Calculated properties

According to PBEsol+DMFT, WRh$_{2}$Cu (Fmmm) has a largest lasting moment of a d shell in the paramagnet of 0.039 μB, a largest instantaneous moment of a d shell of 1.245 μB and a mass enhancement of the quasiparticles of 1.060.

According to PBEsol+DMFT, RuIn$_{2}$ (P4/mmm) has a largest lasting moment of a d shell in the paramagnet of 0.089 μB, a largest instantaneous moment of a d shell of 1.452 μB and a mass enhancement of the quasiparticles of 1.136.

According to PBEsol+DMFT, Ti$_{3}$SnC (Pm$\bar{3}$m) has a largest lasting moment of a d shell in the paramagnet of 0.250 μB, a largest instantaneous moment of a d shell of 1.630 μB and a mass enhancement of the quasiparticles of 1.273.

At the PBEsol+DMFT level, PtNi2Si4 (R-3m) shows a largest lasting moment of a d shell in the paramagnet of 0.024 μB, a largest instantaneous moment of a d shell of 0.970 μB and a mass enhancement of the quasiparticles of 1.042.

At the PBEsol+DMFT level, TaRhCo$_{4}$ (F$\bar{4}$3m) shows a largest lasting moment of a d shell in the paramagnet of 0.547 μB, a largest instantaneous moment of a d shell of 1.527 μB and a mass enhancement of the quasiparticles of 1.765.

According to PBEsol+DMFT, FeTaO4 (I-4m2) (-1.2% biaxial strain in the (001) plane) has a largest lasting moment of a d shell in the paramagnet of 4.705 μB and a largest instantaneous moment of a d shell of 4.732 μB.

At the PBEsol+DMFT level, RhCo2Al3 (P4/mmm) shows a largest lasting moment of a d shell in the paramagnet of 0.196 μB, a largest instantaneous moment of a d shell of 1.337 μB and a mass enhancement of the quasiparticles of 1.449.

At the PBEsol+DMFT level, TaVAl (Imma) shows a largest lasting moment of a d shell in the paramagnet of 0.238 μB, a largest instantaneous moment of a d shell of 1.882 μB and a mass enhancement of the quasiparticles of 1.163.

At the PBEsol+DMFT level, TiPdZnAl (F$\bar{4}$3m) shows a largest lasting moment of a d shell in the paramagnet of 0.200 μB, a largest instantaneous moment of a d shell of 1.680 μB and a mass enhancement of the quasiparticles of 1.180.

At the PBEsol+DMFT level, löllingite-type ruthenium diarsenide (ε_[001] = +1%, uniaxial) shows a largest lasting moment of a d shell in the paramagnet of 0.018 μB and a largest instantaneous moment of a d shell of 1.425 μB.

According to PBEsol+DMFT, LuRu$_{3}$B (Pm$\bar{3}$m) (in the HfRu$_{3}$B lattice) has a largest lasting moment of a d shell in the paramagnet of 0.182 μB, a largest instantaneous moment of a d shell of 1.488 μB and a mass enhancement of the quasiparticles of 1.211.

According to PBEsol+DMFT, 3R-niobium(IV) selenide (R3m) has a largest lasting moment of a d shell in the paramagnet of 0.278 μB, a largest instantaneous moment of a d shell of 1.714 μB and a mass enhancement of the quasiparticles of 1.197.

According to PBEsol+DMFT, CV2 (P-3m1) has a largest lasting moment of a d shell in the paramagnet of 0.068 μB, a largest instantaneous moment of a d shell of 1.771 μB and a mass enhancement of the quasiparticles of 1.212.

At the PBEsol+DMFT level, MnTaGaC (P$\bar{3}$m1) shows a largest lasting moment of a d shell in the paramagnet of 1.898 μB and a largest instantaneous moment of a d shell of 2.587 μB.

According to PBEsol+DMFT, RhCu (R$\bar{3}$m) (in the PtCu lattice) has a largest lasting moment of a d shell in the paramagnet of 0.212 μB, a largest instantaneous moment of a d shell of 1.265 μB and a mass enhancement of the quasiparticles of 1.259.

According to PBEsol+DMFT, Ti$_{2}$Al$_{3}$ (Fdd2) has a largest lasting moment of a d shell in the paramagnet of 0.154 μB, a largest instantaneous moment of a d shell of 1.669 μB and a mass enhancement of the quasiparticles of 1.177.